## monoclinic Hf2Zr4C3N3 (C2/m), -2.4% (100) biaxial strain
GGA-PBE results
D(E) averaged from about 0.4 eV below to about 0.4 eV above EF: 0.244 states/eV per atom
strain energy Es: 24.95 meV/atom
average in-plane stress (tensile positive): -13.67 GPa

## Fe6Co6PtNi (P4mm), +1% biaxial strain in the (100) plane, other dimensions held
r²SCAN results
D(E) averaged from about 0.4 eV below to about 0.4 eV above EF: 0.545 states/eV per atom
DOS spin polarization near EF: -51.03 %
largest on-site spin moment: 3.149 μB

## monoclinic Co2Ni2SiGe (Pm), +1.5% uniaxial strain parallel to [001]
revPBE results
D(E) averaged from about 0.4 eV below to about 0.4 eV above EF: 0.752 states/eV per atom

## tetragonal Fe2PtPd (P4/mmm), ↑↓↑↓ spin stacking of (110) planes
GGA-PBE results
D(E) averaged from about 0.4 eV below to about 0.4 eV above EF: 1.442 states/eV per atom
largest on-site spin moment: 2.830 μB
ΔE relative to the FM-initialized calculation: 270.5 meV per Fe atom

## orthorhombic AuAgGa4 (Pmn21)
DFT-LDA results
remark: doubtful: the average over energy may be far from the value at the Fermi level itself, and can even change the other way
D(E) averaged from about 0.4 eV below to about 0.4 eV above EF: 0.332 states/eV per atom

## trigonal TiTaAlC (P-3m1), P-3m1 chemical order, 17% hetero-pairs
r²SCAN results
D(E) averaged from about 0.4 eV below to about 0.4 eV above EF: 0.327 states/eV per atom
E − E(P-3m1 order, 0% unlike pairs): -14.20 meV/atom

## orthorhombic TaFe6Si6 (Cmmm)
GGA-PBEsol results
D(E) averaged from about 0.4 eV below to about 0.4 eV above EF: 1.181 states/eV per atom
largest on-site spin moment: 1.137 μB

## trirutile iron(III) tellurate, without spin polarization
GGA-PBE results
D(E) averaged from about 0.4 eV below to about 0.4 eV above EF: 0.680 states/eV per atom